Calculated properties

formula & symmetry & system & theory & remark & result \\
\hline
amorphous Ga-Zn oxide (Ga:Zn = 5:1) & - & Ga atom (bonded to 5 O; 3.22 Å from the defect) at an O vacancy (charge +2; the missing O was bonded to 3 Ga; nearest metals Ga at 1.7 Å, Ga at 2.4 Å, Ga at 2.7 Å, Ga at 2.9 Å and Ga at 3.2 Å) & DFT-r2SCAN & not checked against measurements; a learned potential made the glass; without the cell's charged background, about 0.2 eV higher per unit of positive charge; with the core hole its sign may differ & initial-state gallium 1s core-electron binding energy minus its mean value in the film without defects 0.25 eV; ΔE$_B$(Ga 1s, initial state) with respect to the same site in the defect-free cell 0.15 eV \\
Sb adatom on Rh(111) & - & - & transition-state theory on r²SCAN+rVV10 with PBEsol's prefactor & this method missed its lab check on barriers; the slab's magnetism may be an artefact & single-path hopping rate in the most favorable direction at 25 °C 2.3e+08 s⁻¹; single-path hopping rate in the most favorable direction at 100 °C 1.4e+09 s⁻¹; single-path hopping rate in the most favorable direction at 250 °C 1.1e+10 s⁻¹; single-path hopping rate in the most favorable direction at 400 °C 3.6e+10 s⁻¹ \\
MgO & #225 & B–H defect pair (B$_{\mathrm{Mg}}$–H$_{\mathrm{i}}$), charge +1, spin 1/2, about Cs symmetry, nucleus: B with 3 O at 1.47 to 1.51 Å, 1 H at 1.56 Å and 3 Mg at 2.49 to 2.52 Å, part of the defect and with the most spin & DFT-HSE06 & this charge is never the stable one & e²qQ/h for ¹¹B -0.67 MHz; η$_Q$ 0.01; net spin within the atom's Voronoi cell 0.334 electrons; PAW-sphere s spin population of the atom 0.073 electrons; p-projected spin magnetization within the atom's PAW sphere 0.219 electrons \\
3C-GaP & - & Mg–vacancy defect pair (MgGa–VP), charge -1, spin 1/2, about Cs symmetry, nucleus: P with 4 Ga at 2.35 to 2.38 Å, 5.85 Å from the atom with the most spin, mean of 2 alike & PBEsol on HSE06 geometries & the isotropic part lacks core polarization; in a test radical the isotropic part was over 25% off the all-electron value & isotropic component of the phosphorus-31 hyperfine tensor 100 MHz; axial hyperfine parameter b of phosphorus-31 (with A∥ = a + 2b) 9.98 MHz \\
α-Al$_2$O$_3$ & #167 & Tc at the Al position (TcAl), charge 0, spin 1, about C1 symmetry, nucleus: Al with 6 O at 1.85 to 1.99 Å, 3.53 Å from the atom with the most spin & r²SCAN on HSE06 geometries & the isotropic part lacks core polarization & ²⁷Al isotropic hyperfine coupling constant 7.17 MHz; axial part b of the aluminum-27 hyperfine interaction (A∥ = A$_{iso}$ + 2b) 0.85 MHz \\
oxidative addition reaction [Rh(cod)(acac)] + CH$_3$OH → [RhH(CH$_3$O)(cod)(acac)] in the gas phase & - & acac: acetylacetonate, cod: 1,5-cyclooctadiene & r²SCAN-D4//ωB97X-D3(BJ) & the same calculation in ωB97M-V missed its lab check on activation energies & enthalpy of the singlet transition state relative to the separated reactants at 298 K 126.1 kJ/mol \\
Ni$_2$Si & #62 & vacancy-mediated migration of Zr, substitutional on the Ni site, paired with a Ni vacancy, b < a < c setting & optB86b-vdW on r²SCAN geometries & the same calculation in r2SCAN missed its lab check; an upper bound & diffusion activation energy at constant vacancy concentration 1.34 eV \\
GaSe-type AlS in a parallel bilayer, interlayer slip from the AbbA BccB to the AbbA CaaC stacking & - & stacking listed bottom to top, anions in uppercase & optB86b-vdW & not checked against measurements & formation energy of a shear domain wall within the FK model 0.655 eV/nm; E$_{DW}$ (tensile wall, FK model) 1.066 eV/nm; tensile domain wall width (Frenkel-Kontorova model) 7.22 nm \\
Ta_Si substitutional defect at the coincidence-site-lattice interface of Si-terminated CoSi$_2$(111) with β-phase Si$_3$N$_4$(0001) & - & 1 solute per 0.49 nm², 4:1 surface unit cell match, twist angle 0°, Si$_3$N$_4$ strain -1.2% and -1.2% & RPBE & not checked against measurements; an idealized interface, with no sites tried inside the Si3N4; depends on the coverage, as the cell is narrow & ΔE$_{seg}$ for the lowest-energy segregation site, bulk CoSi$_2$ substitutional reference (negative = attractive) -0.08 eV \\
Hf(cyclo[CCHCHCHCH])Cp adsorbed on Hf/N-terminated HfN(100) & - & - & r²SCAN+rVV10//rev-vdW-DF2 & the same calculation in rev-vdW-DF2 missed its lab check & formation energy referenced to solid Hf and gas-phase CH$_4$ and H$_2$ 9.66 eV \\
amorphous In-Ga-Zn oxide (In:Ga:Zn = 1:3:6) & - & Zn atom (bonded to 3 O; to 4 O without the defect; 2.32 Å from the defect) at interstitial H (charge -1; as a hydroxyl; nearest metals Zn at 2.3 Å, Zn at 2.3 Å, Zn at 2.6 Å, Zn at 2.7 Å and In at 2.8 Å) & DFT-r2SCAN & not checked against measurements; a learned potential made the glass; metals trap two of the electrons, and in HSE06 such forms are almost never as stable as charge +1; without the cell's charged background, about 0.2 eV higher per unit of positive charge; with the core hole its sign may differ & initial-state zinc 1s core-electron binding energy minus its mean value in the film without defects 0.68 eV; ΔE$_B$(Zn 1s, initial state) with respect to the same site in the defect-free cell 0.90 eV \\
paraguanajuatite (Bi$_2$Se$_3$) & - & Mg in an interstitial position (Mg$_{\mathrm{i}}$), atoms exchanged with reservoirs of the pure elements & DFT-HSE06 & a lower state may be missing; not checked against measurements & defect formation energy with E$_F$ halfway between the VBM and CBM -2.05 eV; defect charge state q (E$_F$ at midgap) 2 e; formation energy at the VBM for charge state +2 -2.89 eV \\
the aqueous cleavage of the Si-Ge bond of SiH2(GeH3)-GeH3 (a cluster model of SiGe) by F⁻ with NH4⁺ & - & 3 further explicit waters, etchant at 1 mol/L, its parts already together, associative path & LC-ωPBE-D3(BJ)/SMD//B3LYP-D4 & this method missed its lab check; no saddle was found, so a constrained structure stands in for it; in ωB97M-V/SMD it lies below a neighboring minimum, so is no barrier from that side & G$_{rel}$(TS2) at 25 °C (Si–Ge bond rupture, isolated reactants = 0) 91.8 kJ/mol \\
reaction Mo(cyclo[CCHCHCHCHCH])* → Mo* + cyclo[CCHCHCHCHCH]* on Mo/Si-terminated tetragonal MoSi2(110) & - & - & rev-vdW-DF2 & this method missed its lab check; DFT didn't follow the whole path & E$_{TS}$ − E$_{IS}$, with the adsorbed reactant as initial state 1.42 eV \\
O$_6$Pb$_2$TiZr & #160 & Ca at the Zr position (CaZr) & DFT-HSE06 & this charge state isn't settled & nearest-neighbour Ca–O distance, charge state +2 2.20 Å; displacement of Ca from the lattice site in charge state +2 0.10 Å; nearest-neighbour Ca–O distance, charge state -2 2.17 Å; displacement of Ca from the lattice site in charge state -2 0.09 Å \\
an extra Ga atom in amorphous Ga2O3 & - & charge +1, Fermi level at mid-gap, mean over cells' lowest sites & DFT-r2SCAN & not checked against measurements; a learned potential made the glass; charge or spin leaves the guest in some cells & solution energy relative to bulk Ga -1.36 eV; solution energy relative to a free Ga atom -4.20 eV \\
amorphous In-Ga-Zn-O (In:Ga:Zn = 2:3:1) & - & O atom (bonded to 1 In, 1 Ga and 1 Zn at 1.91 to 2.14 Å), pristine, quenched model 7 & DFT-r2SCAN & such values missed their lab check; a learned potential made the glass & electric quadrupole coupling constant C_Q of the O-17 nucleus 2.98 MHz; asymmetry parameter η of the electric field gradient tensor 0.52 \\
AlPt & #198 & unsupported (100) film with a thickness of 0.73 nm, made, film of 6 atomic layers, two mixed Al/Pt surfaces cut 0.92 Å above the underlying Al/Pt layer, top surface covered with an ordered nitrogen adlayer of 4.2 atoms nm⁻² & DFT-r2SCAN & this method missed its lab check on elements' work functions; the adsorbed layer is unstable against desorbing as molecules & (Φ$_{top}$ + Φ$_{bottom}$)/2 5.00 eV \\
clean Ru(0001) surface & - & band of the antisymmetric C-H stretch of CH2 bonded to C and three Ru (one mode per cell) at the reacting site before the step Et* → CH2=CH2* + H* (earlier: Et is adsorbed alone), computational cell 1.0 nm² in area & DFT-PBEsol & - & average bond length for the stretching mode 1.182 Å \\
CdTe (F-43m) with P on 6.25% of the Te sites (9.0×10²⁰ cm⁻³) & - & periodic array of neutral dopants, at the undoped r2SCAN+rVV10 lattice, no spin-orbit coupling & LAK on r²SCAN geometries & the same calculation in HSE06 missed its lab check & doping-induced increase in optical bandgap 0.310 eV; hole optical effective mass 0.655 m_0; bare plasma frequency ω$_p$ 1.38 eV \\
bilayer of GaSe-type Ga2SSe (Se-Ga-Ga-S from the bottom) on GaSe midway between AbbA BaaB and AbbA CbbC stacking & - & registry given bottom first, anions in caps, strained to a shared lattice constant a & optB86b-vdW & not checked against measurements & out-of-plane potential difference (top minus bottom, in vacuum) -263.9 mV \\
gas-phase ion-pair formation e⁻ + YCl2(NMe2) → YCl2⁻ + NMe2⁺ (rearranged) + e⁻ & - & - & PBE0-D3(BJ)//ωB97X-D3(BJ) & not checked against measurements & thermodynamic energy threshold E$_{thr}$ at 0 K 8.20 eV \\
amorphous In-Ga-Zn oxide (In:Ga:Zn = 1:1:4) & - & random atom, defect-free & LAK ΔSCF on r²SCAN geometries & not checked against measurements; a learned potential made the glass & lowest Zn 2p core-level shift among 12 sites, relative to the mean Zn 2p binding energy of the defect-free film -0.54 eV; Zn 2p core-level binding energy shift relative to the Zn average in the defect-free film (maximum over 12 sites) 0.47 eV; 1σ scatter in ΔE$_B$(Zn 2p) over 12 sites 0.27 eV; site-averaged Zn 2p CLS in 4-fold oxygen coordination (9 sites, site BE minus mean Zn BE in the defect-free film) 0.00 eV; site-averaged Zn 2p CLS in 5-fold oxygen coordination (3 sites, site BE minus mean Zn BE in the defect-free film) 0.01 eV \\
InGaZnO4 & P2/m & vacancy of In, with its cations ordered, on the In site with 6 O neighbours at a mean 2.19 Å, net spin 1 μB at charge 0 and 2 μB at charge -1, in a metastable form at charge 0 & HSE06 + one-dimensional multiphonon theory & may be a broken-symmetry spin state; one charge is never the lowest (negative U); the carrier's state changes on the way, so the curve is extrapolated; the carrier changes its orbital on the way; from an extrapolated curve; such values missed their lab check badly, and real capture can be far faster & direct MPE electron capture cross section at 300 K (initial charge 0) 1.1e-18 cm²; direct MPE electron capture cross section at 150 K (initial charge 0) 1.1e-19 cm²; direct MPE electron capture cross section at 450 K (initial charge 0) 5.2e-18 cm²; nonradiative electron capture coefficient at 300 K, direct multiphonon emission, for a center initially in charge state 0 2.5e-11 cm³/s; E$_a$ of the electron capture cross section around 300 K, defect initially in charge state 0 0.10 eV \\